Simulation summary

Compound; Case; Theory; Remark; Result
SiH3SiHSiH3 adsorbed on Ru/Si-terminated CsCl-type RuSi(110) precovered with 2.1 tmm per nm²; 0.97 nm² cell, tmm: trimethylenemethane; r²SCAN+rVV10//rev-vdW-DF2; "the same calculation in rev-vdW-DF2 missed its lab check on clean surfaces; the surface itself rearranges; a bond is so stretched that an adsorbate may be little more than its pieces; the layer rearranges into a higher form than its reference, and a lower one may exist; an adsorbed state may be short-lived"; weakening of adsorption relative to the clean surface (positive if weaker) 0.59 eV
amorphous In-Ga-Zn-O (In:Ga:Zn = 2:3:1); "O atom (bonded to 2 In and 1 Ga; 2.69 Å from the defect) at interstitial H (charge -1; as H on metal; nearest metals Ga at 1.6 Å, In at 2.0 Å, Zn at 3.0 Å, Ga at 3.1 Å and In at 3.5 Å)"; r²SCAN; "not checked against measurements; a learned potential made the glass; usually not the lowest form at this charge; includes a lasting rearrangement of the glass; without the cell's charged background, about 0.2 eV higher per unit of positive charge; with the core hole its sign may differ"; "O 1s XPS binding energy shift (initial-state approximation) referenced to the mean of all O sites in the defect-free film -0.19 eV; O 1s binding energy shift in the initial-state approximation, relative to the same atom without the defect -0.05 eV"
bare ZrN(100) following fluorine adsorption, 14.3 × 10¹⁴ cm⁻² F added; 0.84 nm² surface cell; r²SCAN+rVV10; "a rebuilt layer, which a real surface needn't reach; from a provisional projection; the slab may be too thin"; "mean ICOHP for F-Zr pairs where the added F binds to 2 Zr -3.79 eV; average covalent bond order ICOBI between F and Zr for newly added F bonded to 2 Zr 0.42"
0.25 ML O(fcc)/Ir(111)-(2×2); "surface Ir atom (bonded to 9 Ir, and to Br of the adsorbate; 1.2 Å below the adsorbate-free surface's top heavy atom; one of 2 alike) beside intact adsorbed TiBr4, θ = 0.98 nm⁻²"; r²SCAN ΔSCF on r²SCAN+rVV10 geometries; "its lab check passed, but had no case like this; at best metastable, as a reacted form is lower; a bond of the surface opens"; "Ir 4f7/2 core-level binding energy (CLBE, Fermi-level reference, aligned to one measured peak) 60.43 eV; XPS chemical shift of Ir 4f7/2 from the substrate component -0.38 eV; initial-state part of BE(Ir 4f7/2) − BE(substrate Ir 4f7/2) -0.42 eV; final-state contribution to the Ir 4f7/2 core-level shift relative to the substrate peak 0.04 eV"
BF3 adsorbed on bare Pd(111); coverage 0.95 per nm², intact; r²SCAN+rVV10; -; "minimum nonbonded F(ads)···Pd(surf) distance 2.96 Å; maximum change in B–F bond length upon adsorption 0.005 Å"
polar o-HfO2 with 6.25% of the cations replaced by Gd and 1.56% of the O sites left vacant as compensation; +3% biaxially strained (001) film, disorder represented by a single Hf30Gd2O63 SQS, concerted polarization flip along the tetragonal pathway; r²SCAN+rVV10; not checked against measurements; "relative energy of the reversed state (initial state = 0, dopants not redistributed) 20.2 meV per formula unit; switched charge density along c divided by two (Ps) 37.0 μC cm⁻²"
hydroxylated (101) face of α-cristobalite SiO2 with 4.9 OH nm⁻² present as single silanols; those unreacted O-H bonds that were held in place (5 per cell) around the step O-HfCl(OH)2* + H2O → O-Hf(OH)3* + HCl (earlier: HfCl4 binds at O-H and loses Cl as HCl, then H2O replaces the grafted group's Cl with OH, releasing HCl (twice)), cell area 1.6 nm²; finite-field PBEsol; "not checked against measurements; the product may have lower forms; each bond is taken as a local mode"; total stretching-mode intensity IIR after the reaction step (surface-normal field) 314 km/mol
splitting of surface-bound Si2H6 into adsorbed SiH3SiH2 and one hydrogen adatom on the silicon-terminated (112) face of tetragonal MoSi2 precovered with 5.6 iodine atoms per square nanometer; surface cell area 1.24 nm²; r²SCAN+rVV10//rev-vdW-DF2; "the same calculation in rev-vdW-DF2 missed its lab check on clean surfaces' barriers; the barrier may be far too high, as the path may not begin at the reactant's lowest pose; the surface itself rearranges; the layer rearranges into a higher form than its reference, and a lower one may exist; the search may have missed a lower arrangement of the layer"; "energy of the activated complex relative to the reactant in the gas phase 0.33 eV; difference in gas-referenced transition-state energy between the covered and clean surfaces (covered − clean) 0.28 eV"
C at a subsurface interstitial site of the Si-terminated C49-TiSi2(021) surface; axes a < c < b, 1.2 C atoms/nm², most stable site 2.37 to 4.73 Å deep; BEEF-vdW on rescaled rev-vdW-DF2 geometries; "the same calculation in rev-vdW-DF2 missed its lab check on pure metals; the real surface would probably be partly covered by its own adatoms"; "absorption energy (C referenced to gas-phase CH4 − 2 H2, negative = exothermic) 3.24 eV; ΔE vs. C(ads) 1.87 eV"
gaseous ZrCl3(hfac)⁺; doublet, cation of: trichloro(hexafluoroacetylacetonato)zirconium; ωB97X-D3(BJ); -; "highest Hirshfeld spin population among the chlorine atoms 0.50; hfac Hirshfeld spin 0.00"
single Ti adatom at an A step (with a square microfacet) of Cu(111); -; RPBE; "the same calculation in r2SCAN+rVV10 missed its lab check on metal adatoms; the adatom is metastable, as it's lower once it enters or rearranges the surface"; energy change on adsorbing a free atom at the step's foot (negative if bound) -3.718 eV
polar o-Hf0.5Zr0.5O2 with 12.5% of the cations replaced by Ga and 3.12% of the O sites left vacant as compensation; -2% biaxially strained (001) film, disorder represented by a single Hf14Zr14Ga4O62 SQS, concerted polarization flip along the tetragonal pathway; GGA-PBEsol; "not checked against measurements; the tetragonal structure is distorted"; "polarization switching barrier 92.4 meV per formula unit; relative energy of the reversed state (initial state = 0, dopants not redistributed) 68.3 meV per formula unit; switched charge density along c divided by two (Ps) 46.2 μC cm⁻²"
Ga–P bond scission in Ga(OH)2(H2O)-PH2, a molecular model of GaP, via acidic hydrolysis with H3O⁺ in water; etchant at 1 mol/L, no additional explicit waters, hydrolysis path; ωB97M-V/SMD//B3LYP-D4; "this method missed its lab check; includes the metal's uptake of water; the metal may hold too few waters; with so few waters the separated reactants lie too high, so the etchant seems too reactive"; free energy of the intermediate with respect to the isolated reactants at 25 °C (bond unbroken, no new group on the metal center except water) -50.4 kJ mol⁻¹
gaseous YMe2(OH); name: hydroxodimethylyttrium; G0W0@ωB97X-D3(BJ)//ωB97X-D3(BJ); not checked against measurements; "vertical ionization energy from occupied level 7 (counted from the HOMO, degenerate levels as one) 28.9 eV; vertical ionization energy from occupied level 8 (counted from the HOMO, degenerate levels as one) 32.3 eV; vertical ionization energy from occupied level 9 (counted from the HOMO, degenerate levels as one) 32.8 eV"
atomic Al adsorbed on Al-terminated D023-ZrAl3(110); -; optB88-vdW//rev-vdW-DF2; the same calculation in rev-vdW-DF2 missed its lab check; ΔEf (reference: Al(s)) 0.00 eV
bixbyite Y2O3(111) ALD starting surface with 3.1 bridging hydroxyls (OH) per nm²; reaction O-H* + SiH3(NiPr2) → O-SiH3* + HNiPr2 (first ligand exchange), 1.94 nm² surface cell; r²SCAN+rVV10; -; "zero-point energy correction to the activation energy from the adsorbed state -0.05 eV; zero-point vibrational energy (ZPVE) correction to the TS energy, relative to the separated reactants 0.01 eV; zero-point vibrational contribution to ΔE_ads in the pre-reaction state 0.06 eV; zero-point energy correction to the reaction energy from the separated reactants to the separated products 0.04 eV"